{"compound": "Hf1 N2 Ti2 Zr1", "space_group": "No. 6", "system": "1 + 1 superlattice", "method": "GGA-PBE", "mean distance from Zr to its 3 nearest neighbours [Å]": 2.256, "mean distance from Hf to its 3 nearest neighbours [Å]": 2.238}